First-principles data

We ran r²SCAN on ZrV3O9 (C2/c) and found that its shear modulus is 25 GPa and its Young modulus is 62 GPa.

When CsPtTl4 (Pmma) is calculated with r²SCAN, the shear modulus is 9 GPa and the Young modulus is 23 GPa.